DFT results

[r2SCAN meta-GGA] a-In-Zn-O (cation ratio In:Zn = 1:5), O atom (bonded to 3 In and 1 Zn; 2.44 Å from the defect) at an O vacancy (charge +2; the missing O was bonded to 2 In and 2 Zn; nearest metals Zn at 2.3 Å, Zn at 2.4 Å, In at 2.4 Å, In at 2.7 Å and Zn at 2.9 Å) (remark: such values missed their lab check; a learned potential made the glass): ¹⁷O C_Q = -2.62 MHz, quadrupolar asymmetry = 0.46